[PBEsol (partly with r2SCAN force constants) + T-matrix and Boltzmann transport] beta-silicon nitride, carbon replacing nitrogen, threefold-axis N site (2c), charge state 0, 1 unpaired spin, defect density 1 × 10^20 cm^-3, isotropic average (remark: the same calculation in r2SCAN missed its lab check; leaves out scattering by the defect's spin or reorientation; this method makes the pure crystal's conductivity far too high): added thermal resistivity at 300 K = 0.94 m K/kW